Simulation summary

Within WC, Hf3NbO8 (space group Amm2) (+1.5% biaxial strain in the (001) plane) (remark: doubtful) is found to have a N(E) within ~0.4 eV of E_F of 0.308 states/eV per atom. Pb6C5Ge (space group Cm) was studied in revTPSS, where its N(E) within ~0.4 eV of E_F equals 0.143 states/eV per atom. Within r2SCAN, Hf3NbFe8 (space group P3m1) (spin polarisation off) is found to have a N(E) within ~0.4 eV of E_F of 1.382 states/eV per atom and a ΔE relative to the FM-initialized calculation of 514.3 meV per Fe atom. Fe5NiO8 (space group R-3m) (-0.75% biaxial strain in the (10-10) plane) was studied in PBE (remark: not the ground state; doubtful), where its N(E) within ~0.4 eV of E_F equals 0.695 states/eV per atom, its spin polarisation of the electronic states near the Fermi level equals -92.81 %, its max. atomic spin moment m_s equals 3.482 Bohr magnetons, its strain energy per atom equals 0.833 meV/atom and its average of the two in-plane principal stresses (tension taken as positive) equals -1.737 GPa. Within PBEsol, ordered Hf0.875Zr0.125N (space group P-6m2) ((10-10) in-plane biaxial strain of +2%) is found to have a N(E) within ~0.4 eV of E_F of 0.261 states/eV per atom, a strain energy per atom of 16.70 meV/atom and an average of the two in-plane principal stresses (tension taken as positive) of 11.44 GPa. Zr3CN2 (space group C2/m) (under uniaxial strain of +2% in the [100] direction) was studied in PBE, where its N(E) within ~0.4 eV of E_F equals 0.299 states/eV per atom, its strain energy per atom equals 5.681 meV/atom and its uniaxial stress (tension positive) equals 7.339 GPa. Within r2SCAN, Hf2VN3 (space group P-3m1) (+2.4% biaxial strain in the (11-20) plane, other dimensions held) is found to have a N(E) within ~0.4 eV of E_F of 0.438 states/eV per atom, a strain energy per atom of 19.82 meV/atom and an average of the two in-plane principal stresses (tension taken as positive) of 11.95 GPa. Within LDA, rocksalt VO (space group Fm-3m) ((110) in-plane biaxial strain of -3%) is found to have a N(E) within ~0.4 eV of E_F of 0.819 states/eV per atom and a max. atomic spin moment m_s of 1.292 Bohr magnetons. Within LDA, Fe (space group I4/mmm) (+1.6% biaxial strain in the (001) plane) is found to have a N(E) within ~0.4 eV of E_F of 1.535 states/eV per atom and a max. atomic spin moment m_s of 1.224 Bohr magnetons. As measured, unstrained Fe (γ (fcc), Fm-3m) has an ordered moment of 0.7 μB (for Fe, approximate, metastable γ-Fe at low temperature). ordered PtSSe0.5Te0.5 (space group Cm) was studied in PBE+D3(BJ), where its N(E) within ~0.4 eV of E_F equals 0.250 states/eV per atom. Within LDA, GeSe2 (space group Pa-3) (remark: doubtful) is found to have a N(E) within ~0.4 eV of E_F of 0.206 states/eV per atom. CdCuSSe (space group R3m) (cell parameters taken from CdMnSSe) was studied in PW91, where its N(E) within ~0.4 eV of E_F equals 0.594 states/eV per atom. CuCo2O4 spinel ((001) in-plane biaxial strain of +1.6%) was studied in PBE (remark: doubtful), where its N(E) within ~0.4 eV of E_F equals 0.616 states/eV per atom and its spin polarisation of the electronic states near the Fermi level equals -44.68 %. Within AM05, Al4HfZrC5 (space group R3m) is found to have a N(E) within ~0.4 eV of E_F of 0.165 states/eV per atom. TiRu3O8 (space group P2/m) (-1% biaxial strain in the (001) plane) was studied in PBEsol, where its N(E) within ~0.4 eV of E_F equals 0.618 states/eV per atom, its strain energy per atom equals 1.849 meV/atom and its average of the two in-plane principal stresses (tension taken as positive) equals -2.824 GPa. NbW2MoS8 (space group Pmm2) was studied in PBE, where its N(E) within ~0.4 eV of E_F equals 0.229 states/eV per atom. Within LAK, Sc3Co2Ge3 (space group Cmcm) is found to have a N(E) within ~0.4 eV of E_F of 0.570 states/eV per atom. Cr3ZnN (space group Pm-3m) was studied in PBEsol, where its N(E) within ~0.4 eV of E_F equals 1.068 states/eV per atom. Within PBE, WRuS4 (space group P21/c) (at 5 gigapascals) is found to have a N(E) within ~0.4 eV of E_F of 0.622 states/eV per atom. Within r2SCAN, Ba3Nb2SnO9 (space group P4/mmm) (at 4 gigapascals) is found to have a N(E) within ~0.4 eV of E_F of 0.174 states/eV per atom. Hf8C3N3 (space group Cm) (Cm-type order, 67% pairs of dissimilar atoms) was studied in MS2, where its N(E) within ~0.4 eV of E_F equals 0.418 states/eV per atom. In2GaTe2S2 (space group Pm) (under uniaxial strain of +3% in the [100] direction, other dimensions fixed) was studied in PBE+D3(BJ), where its N(E) within ~0.4 eV of E_F equals 0.260 states/eV per atom, its strain energy per atom equals 3.633 meV/atom and its uniaxial stress (tension positive) equals 1.405 GPa. Fe3Au3O8 (space group R32) was studied in TPSS, where its N(E) within ~0.4 eV of E_F equals 0.513 states/eV per atom, its spin polarisation of the electronic states near the Fermi level equals -53.82 % and its max. atomic spin moment m_s equals 2.467 Bohr magnetons. Within PBEsol, Ru2NiAl3 (space group Pmmm) (+0.75% uniaxial strain along [100]) is found to have a N(E) within ~0.4 eV of E_F of 0.373 states/eV per atom. MgTc4O8 (space group R-3m) was studied in PBEsol, where its N(E) within ~0.4 eV of E_F equals 0.335 states/eV per atom. Within r2SCAN, SnSi2 (space group C2/m) (on the lattice of GeSi2) is found to have a N(E) within ~0.4 eV of E_F of 0.101 states/eV per atom. ordered Hf0.5Zr0.5Mo2N3 (space group P3m1) was studied in r2SCAN, where its N(E) within ~0.4 eV of E_F equals 0.376 states/eV per atom. NbWS2Se2 (space group Pm) (under uniaxial strain of -0.75% in the [010] direction) was studied in PBE+D3(BJ), where its N(E) within ~0.4 eV of E_F equals 0.381 states/eV per atom, its strain energy per atom equals 0.704 meV/atom and its uniaxial stress (tension positive) equals -1.361 GPa. Ti2NbAl9 (space group C2/m) was studied in PBEsol, where its N(E) within ~0.4 eV of E_F equals 0.359 states/eV per atom. Within PBEsol, ordered Ta0.25Nb0.75N (space group Pmm2) is found to have a N(E) within ~0.4 eV of E_F of 0.509 states/eV per atom. Hf2Zr5N7 (space group R-3m) ((0001) in-plane biaxial strain of -0.75%) was studied in PBE, where its N(E) within ~0.4 eV of E_F equals 0.327 states/eV per atom, its strain energy per atom equals 2.004 meV/atom and its average of the two in-plane principal stresses (tension taken as positive) equals -3.387 GPa. Ta3WO8 (space group Cmmm) was studied in PBEsol, where its N(E) within ~0.4 eV of E_F equals 0.420 states/eV per atom.